Calculated properties

Within r2SCAN+rVV10, HCOOH on clean GaAs(110) (associative (non-dissociative) adsorption at 0.74 nm⁻²) is found to have a deformation energy of the surface of 0.12 eV, a distortion energy of the adsorbate, E_dist,ads of 0.10 eV, an adsorbate-surface interaction energy E_int at the adsorbed geometry of -1.14 eV, a nonlocal dispersion component of E_ads of -0.19 eV, a zero-point energy change upon adsorption (ΔZPE) of 0.03 eV and a highest harmonic ν̃ of the adsorbate of 3149 cm⁻¹.

Within r2SCAN+rVV10, one He atom on free-standing monolayer 1H-MoS2 with a vacancy of one Mo and three of its S neighbours (cut from the upper face) (remark: r2SCAN+rVV10 missed its lab check on the few such cases measured; the defect has reconstructed, with an atom moved to another site) is found to have a ΔETS for permeation (vs. free gas) of 2.04 eV, an E_ads,phys (upper side, < 0 if bound) of -0.020 eV and an energy barrier for transmission through the membrane from the physisorbed state on the upper side of 2.06 eV.

Within LAK on r2SCAN geometries, an O atom (bonded to 3 Ga at 1.83 to 1.97 Å) (the higher in coupling of 2 such) in amorphous In-Ga-Zn oxide (In:Ga:Zn = 1:4:1) (defect-free, quenched sample 7) (remark: such values missed their lab check; a learned potential made the glass) is found to have a NQCC C_Q for ¹⁷O of 5.13 MHz.

perovskite CaTiO3 with 1 Zn and 2 Nb both substituting for Ti per 8 formula units (zero-stress geometry in P1, lowest-energy atomic arrangement found, axes chosen so that apc ≤ bpc ≤ cpc) was studied in PBEsol on r2SCAN+rVV10 geometries (remark: this method missed its lab check), where its electronic dielectric constant along a equals 5.79, its bb component of the electronic dielectric tensor equals 5.81 and its optical dielectric constant along the c axis equals 5.70.

Within harmonic transition-state theory on RPBE//rev-vdW-DF2, the reaction AlH3(N(CH3)3)* → AlH3* + N(CH3)3* on Al-terminated Al3Ta(110) precovered with 5.7 I per nm² (1.4 nm² surface supercell) (remark: the layer rearranges into a higher form than its reference, and a lower one may exist; an adsorbed state may be short-lived; the surface itself rearranges; only an estimate, as no saddle converged; may be too fast, as any rise to the separated fragments isn't counted) is found to have a log10 of the rate constant of the forward reaction in s⁻¹ at 200 °C of 5.1, a log10 of the rate constant of the forward reaction in s⁻¹ at 300 °C of 6.6 and a log10 of the rate constant of the forward reaction in s⁻¹ at 400 °C of 7.7.

the gas-phase ion-pair formation e⁻ + FeCpMe(CO)2 → FeCpMe(CO)⁻ + CO⁺ + e⁻ was studied in ωB97M-V//ωB97X-D3(BJ) (remark: not checked against measurements; the double hybrid and the other functionals disagree), where its reaction threshold energy from thermochemistry at 0 K equals 14.36 eV.

Within HSE06 on r2SCAN geometries, an O atom (neighbours Ga at 1.79 Å (which has 3 O), Ga at 2.02 Å (5 O), Ga at 2.16 Å (5 O); 3.0 Å from the defect) at an O vacancy (charge +1; the missing O was bonded to 3 Ga; nearest metals Ga at 1.5 Å, Ga at 1.7 Å, Ga at 3.0 Å, Ga at 3.2 Å and Ga at 3.6 Å) in amorphous ternary oxide containing gallium and zinc in a mole ratio of 5 to 1 (remark: not checked against measurements; a learned potential made the glass; this form is never the stable one in HSE06) is found to have an isotropic component of the ¹⁷O hyperfine tensor of -24.1 MHz, an oxygen-17 principal hyperfine parameter A of smallest magnitude of -9.4 MHz, a ¹⁷O HFC tensor principal value of intermediate magnitude of -10.7 MHz and a largest-magnitude ¹⁷O A-tensor principal component of -52.3 MHz.

Within HSE06 on r2SCAN geometries, a Ga atom (with a share of the trapped electrons; neighbours O at 1.83, 1.86 and 1.86 Å; nearest metal In at 2.76 Å; 1.73 Å from the defect) at an O vacancy (charge 0; the missing O was bonded to 2 In and 1 Ga; nearest metals In at 1.6 Å, Ga at 1.7 Å, In at 2.2 Å, In at 3.1 Å and Zn at 3.5 Å) in amorphous InGaZnO_x (In/Ga/Zn molar ratio 3/1/1) (remark: such values missed their lab check; a learned potential made the glass) is found to have a gallium-71 quadrupolar coupling C_Q of 12.4 MHz and an asymmetry parameter of the nuclear quadrupole interaction of 0.32.

Within CCSD(T)//ωB97X-D3(BJ), the gas-phase dissociation ScEt2(OH) → ScEt2 + OH (remark: not checked against measurements) is found to have a bond dissociation energy D_0 of 5.87 eV.

Cl transfer to the surface (WOCl4* → WOCl3* + Cl*) on the Si-terminated (112) slab of tetragonal WSi2 with a preadsorbed O layer of 12.1 atoms nm⁻² (1.24 nm² surface supercell) was studied in RPBE//rev-vdW-DF2 (remark: the barrier may be far too high, as the path may not begin at the reactant's lowest pose; the surface itself rearranges; the layer rearranges into a higher form than its reference, and a lower one may exist; may include a further rebuilding of the surface; a lower path, on which other bonds change too, may exist; it binds differently on the clean surface; the clean surface's value is doubtful), where its ETS(covered) − ETS(clean), both relative to the gas phase equals 2.75 eV.

Within ωB97M-V//r2SCAN+rVV10, the reaction In* + F* + Htfac(g) → In(tfac)* + HF(g) (tfac = trifluoroacetylacetonate) at a top In atom (originally bonded to 6 F) on InF3(01-12) (1.17 nm² cell) (remark: not checked against measurements) is found to have a reaction energy of the ligand's uptake of -0.47 eV.

the formation of [Ti(HPO4)2(OH)2(H2O)]²⁻ from [Ti(PO4)(OH)3(H2O)]²⁻ and H3PO4 in aqueous solution with release of H2O (ligand, in any protonation state: phosphate) was studied in ωB97M-V/SMD//B3LYP-D4 with no outer waters (remark: not checked against measurements, and ωB97M-V/SMD's mean absolute error on binding constants is 9.3 log units), where its decimal logarithm of the equilibrium constant K at 25 °C equals 13.3 and its ΔrG° at 25 °C equals -75.7 kJ mol⁻¹.

Within DD-PBE0 on HSE06 geometries, Al on Si's site next to B on C's site in 3C-SiC (F-43m) (3C polytype, charge -1, spin 1/2, about C3v symmetry, nucleus: C with 4 Si at 1.87 to 1.91 Å, 2.98 Å from the atom with the most spin, mean of 3 alike) is found to have a ¹³C Fermi contact term a of 17.1 MHz, a dipolar ¹³C hyperfine coupling constant T (A∥ = a_iso + 2T) of 4.82 MHz and an atomic spin population (Voronoi partitioning) of 0.045 electrons.

Within optB88-vdW on rev-vdW-DF2 geometries, an ordered monolayer of C6H6O (R-OH → RO* + ½ H2, R = phenyl) on bare RuAl(110) (3.99 molecules per nm², 2 per cell) (remark: not checked against measurements; r2SCAN+rVV10's magnetism here may be an artefact) is found to have a monolayer formation energy per molecule from the uncoated substrate and the vapor (negative values favorable) of -1.43 eV.

An F atom (in CF2; bonded to C; one of 2 alike) of reacted CF2 (inserted into a surface Si-N bond) on amorphous Si2N2O with 1.7 NH2, 3.4 OH and 3.4 NH per nm² (coverage 0.85 per nm²) was studied in HSE06 ΔSCF on r2SCAN+rVV10 geometries (remark: not checked against measurements; one small patch, and a learned potential made the glass; the surface is metastable, as it has a lower form; other products may be lower), where its F 1s core-electron binding energy shift (ΔCEBE) relative to F bound to C in an isolated CF2 molecule equals -4.33 eV.

Within DD-PBE0 on HSE06 geometries, a Zn-for-Y substitution in cubic Y2O3 (Ia-3) (charge -2, spin 1/2, on the Y site with 6 O at a mean 2.28 Å, about C1 symmetry, nucleus: Y with 6 O at 2.25 to 2.36 Å, 3.15 Å from the atom with the most spin) (remark: this charge is never the stable one) is found to have an atomic spin population (Voronoi partitioning) of 0.075 electrons.